Q: What does r2SCAN give for neutral V_{Ca} in Ca₄Nb₂O₉ (P2₁/c, No. 14) (Wyckoff position 4e at (0.38, 0.02, 0.07), Ca-rich limit)?
A: The change in total magnetization is 0.0 μB.

Task: estimate the r2SCAN result for neutral V_{Sc} in Sc₅Hf₃N₈ (R3̄m, No. 166) (Wyckoff 9d, x = 0.5, y = 0, z = 0.5, scandium-rich growth).
Answer: unrelaxed formation energy E_f 5.14 eV and change in total magnetization 0.0 μB

Task: estimate the r2SCAN+rVV10 with HSE06 band edges result for Se_{Br} in CaBr₂·6H₂O (P321, No. 150).
Answer: unpaired electron count at charge +1 0.00, unpaired electron count at charge 0 1 and unpaired electron count at charge -1 0.00

Task: estimate the r2SCAN result for the (111) face of CsCl-type YbTl (outermost layer Yb, subsurface Tl).
Answer: E_vac − E_F 2.65 eV

Q: What does r2SCAN with HSE06 band edges give for F on O's site in CaCrO4 (I41/amd) (in the growth that favours it most)?
A: The formation energy (E_F = E_g/2) is 0.87 eV.

Task: estimate the r2SCAN+rVV10 result for neutral V_{Te} in Cu₃Ga₃Te₄Se₂ (C2, No. 5) (Te-rich chemical potential, lattice site 4c, frac. coords. [0.08, 0.75, 0.09]).
Answer: defect formation energy 2.57 eV

Q: What does HSE06 give for a random alloy of Cr₀.₁₂₅Mo₀.₈₇₅Te₂ (P6₃/mmc, No. 194)?
A: The calculated band gap is 0.65 eV.

Q: What does r2SCAN give for the (011̄2) face of V₂Fe₃Ge₂ (R3m, No. 160) (outermost layer 2 V, subsurface 2 Fe)?
A: The E_vac − E_F is 3.79 eV.

Q: What does r2SCAN give for the (111) surface of Au4In (C2/m) (ending in Au4In over Au4In)?
A: The mean tensile surface stress (τ_11 + τ_22)/2 is 3.1 N/m.

Task: estimate the HSE06 result for Ga on Al's site next to N on O's site in alpha-Al2O3 (R-3c) (remark: some electrons of Ga_Al(-2) may be the host's own).
Answer: E_bind for E_F at the CBM (isolated defects minus complex) -0.89 eV

Task: estimate the r2SCAN result for the (100) face of BaPt₂Sn₂ (P2₁/m, No. 11) (outermost layer Sn, subsurface Pt).
Answer: vertical relaxation of surface tin (negative towards the centre of the slab) 0.07 Å

Q: What does r2SCAN with HSE06 band edges give for V_{La} in La₂O₂Te (I4/mmm, No. 139)?
A: The E(0/−) - E_VBM is 0.02 eV, the E_CBM - E(0/−) is 2.76 eV, the E(−/2−) - E_VBM is 0.07 eV, the E_CBM - E(−/2−) is 2.71 eV, the E(2−/3−) - E_VBM is 0.15 eV and the E_CBM - E(2−/3−) is 2.63 eV.